{"compound": "oxygen interstitial near the heterointerface of an amorphous HfO₂ film on amorphous In₃GaZn₂O₈", "system": "5.8 Å into the amorphous In3GaZn2O8 from interface 2, bonded to 1 O at charge +2, bonded to 1 Ga + 2 In + 1 Zn at charge -2", "method": "TASK", "remark": "one site in one model; a metastable level in HSE06; the glass itself may hold the carrier; the defect moves or rebonds away from this site; not converged with the cell's size; the same calculation in HSE06 missed its lab check", "transition level above valence band of amorphous In3GaZn2O8 (-1/-2) [eV]": 0.57}